First-principles data

At the r²SCAN level, TaRhIrGa in I-4m2 shows an average Bader charge of Ta of 1.56 e, an average Bader charge of Rh of -0.71 e, an average Bader charge of Ir of -1.25 e and an average Bader charge of Ga of 0.39 e.
According to r²SCAN, In3IrK in Pm-3m has an average Bader charge of K of 0.72 e, an average Bader charge of Ir of -1.42 e and an average Bader charge of In of 0.23 e.